[r2SCAN ΔSCF on r2SCAN+rVV10 geometries] (-111)-oriented monoclinic HfO2 after surface hydroxylation (2.3 × 10¹⁴ terminal and 2.3 × 10¹⁴ bridging OH groups/cm²), surface Hf atom (bonded to 6 O and H; 1.6 Å below the adsorbate-free surface's top heavy atom) beside the adsorbed product of the step O-SiH2(NHtBu)* + H2O → O-SiH2(OH)* + tBuNH2 (earlier: SiH2(NHtBu)2 binds at O-H and loses NHtBu as tBuNH2), at a coverage of 0.76/nm² (remark: its lab check passed, but had no case like this; the product may have lower forms; less sure for a transition metal in a compound): XPS chemical shift of Hf 4f7/2 from the substrate component = 0.02 eV, Hf 4f7/2 core-level shift excluding final-state screening, relative to the same line of the substrate = -0.07 eV, core-hole screening contribution to the Hf 4f7/2 BE shift relative to the substrate signal = 0.09 eV